| Formula | System | Theory | Remark | d_min(Ge–Cl) [Å] | Largest bonded Ge–Cl distance [Å] | Distance from adsorbate Ge to the bonded surface Ta atom [Å] | Vertical distance above the highest heavy atom of the adsorbate-free surface [Å] |
|---|---|---|---|---|---|---|---|
| clean c-TaN(100) with a distorted structure | Ge atom (in Cl2Ge; bonded to 2 Cl, and to Ta of the surface) of reacted GeCl4 (split into Cl2Ge (on Ta) and 2 × Cl (on Ta)), coverage 0.65 per nm² | r2SCAN+rVV10 | the thin slab distorts; the surface is metastable, as it has a lower form; other products may be lower | 2.55 | 2.59 | 2.74 | 2.1 |